First-principles data

compound	case	theory	remark	NQCC C_Q for ¹⁷O [MHz]
non-crystalline InGaZnO₄ formed by cooling at 3 kelvin per picosecond	O atom (bonded to 1 In and 3 Zn; 2.63 Å from the defect) at an O vacancy holding two H (charge 0; as two H on metals; the missing O was bonded to 3 Ga; nearest metals Ga at 1.6 Å, Ga at 2.1 Å, Ga at 2.8 Å, Ga at 2.9 Å and Zn at 3.3 Å)	HSE06 on r2SCAN geometries	such values missed their lab check; a learned potential made the glass; includes a lasting rearrangement of the glass	-1.52